Calculated properties

| formula | space group | system | method | total magnetic moment per cell [Bohr magnetons] | maximum site-projected spin moment [Bohr magnetons] |
|---|---|---|---|---|---|
| Sr2SnO4 | P42/ncm | Na substituting for Sn, 1 in 4 | PBEsol | 3 | 0.555 |